Calculated properties

PBE+D3(BJ) gives trigonal Ti2Se3Te (P3m1) a mean density of states in a window of roughly ±0.4 eV centred on EF of 0.601 states/eV per atom. DFT (PBE) predicts that Co_Ir in trigonal Pd2Ir (P-3m1) (1 in every 9 substituted) has a mean density of states in a window of roughly ±0.4 eV centred on EF of 1.511 states/eV per atom, a spin polarisation near the Fermi level of -4.74 % and a maximum spin magnetic moment on a single atom of 1.949 Bohr magnetons. DFT (PBE) predicts that Si_Al in cubic Al2PdAg (Fm-3m) (Si doping level: 25%) has a mean density of states in a window of roughly ±0.4 eV centred on EF of 0.268 states/eV per atom. DFT (PBE) gives Pb_Al (next to 8 Al and 4 Ta) in tetragonal Al6TaTi (P4/mmm) (1 in every 24 substituted) a mean density of states in a window of roughly ±0.4 eV centred on EF of 0.306 states/eV per atom. DFT (LDA) gives neutral V_Zr in rhombohedral NbZrCN (R3m) (supercell size: 28 atoms) a mean density of states in a window of roughly ±0.4 eV centred on EF of 0.267 states/eV per atom. DFT (PBEsol) gives trigonal Sn6CuAu5 (P-3m1) a mean density of states in a window of roughly ±0.4 eV centred on EF of 0.341 states/eV per atom. rVV10 predicts that a neutral Be vacancy (site 1 of 2) in Be2Mn (P63/mmc) (36-atom cell) has a mean density of states in a window of roughly ±0.4 eV centred on EF of 0.646 states/eV per atom. DFT (LDA) predicts that a neutral Ba vacancy in tetragonal BaFe2As2 (I4/mmm) (25-atom cell) (remark: doubtful) has a mean density of states in a window of roughly ±0.4 eV centred on EF of 0.870 states/eV per atom.